DFT results

Crystal	Space group	System	Theory	Electron affinity [eV]
Ca2PO3N	Pnma	(100) surface plane, CaN-terminated, with half a plane of O, P and Ca beneath, from the bulk band edges	hybrid DFT (HSE06)	0.39
Sc2WO6	P42/mnm	(001) surface, ending in Sc over 2 O, from the bulk band edges	DFT (r2SCAN)	1.84
KNaEuNbO5	P4/nmm	(100) surface plane, terminated by 2 O, with KNaEuNbO beneath, from the bulk band edges	hybrid DFT (HSE06)	1.78
itsiite (Ba2CaSi4B2O14)	-	(101) surface plane, SiO-terminated, with O beneath, from the bulk band edges	hybrid DFT (HSE06)	0.35